CH3CCHC(ads) → CH2CCHC(ads) + H(ads) on the Rh(100) surface by RPBE//rev-vdW-DF2 (remark: not checked against measurements) → reaction energy with each species adsorbed separately 0.06 eV